Calculations on a Ta_Al center in Ru₂Al₃ (No. 139) (the lowest of the inequivalent sites, rich limits set by the pure elements or spontaneous vacancies, ignoring other compounds) with PBEsol on r2SCAN geometries (remark: not checked against measurements) yield a dissolution energy of Ta from bulk Ta (Ru-rich) of -1.29 eV and a dissolution energy of Ta from bulk Ta (Al-rich) of -0.17 eV.
With r2SCAN on r2SCAN+rVV10 geometries, we obtain for a C atom (bonded to O and 2 C) of intact adsorbed hexafluoroacetylacetone (enol) on fluorinated monoclinic HfO2(001), with 7.6 bridging F per nm² (coverage 0.95 per nm²) (remark: one of several forms of this termination; the surface is metastable, as it has a lower form; at best metastable, as a reacted form is lower) a ground-state Bader charge of C of 0.59 e, a Bader charge on C in the core-hole state, including the charge of the hole of -0.46 e and an increase in the adsorbate's Bader electron population with the core hole (an overestimate of the charge transfer) of 0.21.
Calculations on the band of the C-C stretch of CH bonded to two C and Ru (the lower in wavenumber of 2 such; one mode per cell) at the reacting site after the step RuCp2 → Ru(C5H5)* + C5H5* on Ir(111)-(2×2)-O (fcc hollow, 1/4 ML) (1.0 nm² cell) with PBEsol (remark: not checked against measurements; the product may have lower forms) yield an infrared intensity per cell for polarization perpendicular to the surface of 4.3 km/mol.
With r2SCAN, we obtain for a nearest-neighbor N_S–N_S pair in 2H-tungsten disulphide (No. 194) (2H polytype, at the measured lattice, charge 0, Cs symmetry, local vibrational mode: the 6th highest of 8, shared by the defect's N and N) a mode kinetic energy fraction on one of the two defect N atoms of 0.63, a modal KE fraction on the other defect N of 0.33 and a vibration angle from the c-axis for one of the two defect N atoms of 89 degrees.
Calculations on Sr-Hf co-doped wurtzite AlN with 12.5% Sr and 12.5% Hf on the cation sites (stress-free, one quasi-random Al36Sr6Hf6N48 cell, single domain) with r2SCAN+rVV10 (remark: this method missed its lab check) yield a d33 piezoelectric coefficient of 8.1 pm/V, a d31 piezoelectric coefficient of -3.6 pm/V, a d15 piezoelectric coefficient of -4.2 pm/V and a d33,f of a substrate-clamped film along the c axis of 5.14 pm/V.
Calculations on an N atom (in C8H24N4Ta; bonded to 2 C and Ta; accepting an H bond from N; one of 4 alike) of the adsorbed product of the step N-H* + Ta(NMe2)5 → N-Ta(NMe2)4* + HNMe2 on TiN(111), with a full layer of NH in the places of the next N (coverage 1.08 per nm²) with r2SCAN+rVV10 (remark: an idealized termination; the product may have lower forms) yield a minimum bond distance r_min(N–C) of 1.45 Å, a longest N-C bond distance of 1.46 Å, a N–Ta bond length of 2.14 Å, a H···A distance as acceptor A in N–H···A of 1.88 Å and a Δz above the uppermost heavy atom of the adsorbate-free surface of 2.7 Å.
With PBEsol on HSE06 geometries, we obtain for a nearest-neighbor Ga_Al–Mg_Al pair in theta-aluminum oxide (charge 0, spin 1/2, on the Al site with 4 O at a mean 1.77 Å and the Al site with 6 O at a mean 1.93 Å, about C1 symmetry, nucleus: Ga with 4 O at 1.82 to 1.84 Å, part of the defect, 4.23 Å from the atom with the most spin) (remark: HSE06, which gave the structure, may spread the hole too far; the isotropic part lacks core polarization) a ⁶⁹Ga isotropic hyperfine coupling of -7.85 MHz and a b(⁶⁹Ga) (axial hf term, A∥ = a + 2b) of 0.24 MHz.
Calculations on a nearest-neighbor Sr_La–Sr_La pair in rhombohedral LAO (No. 167) (in its lowest form at each charge) with HSE06 (remark: the pair may not be bound; not checked against measurements) yield a (0/2-) charge transition level above the VBM of 0.39 eV.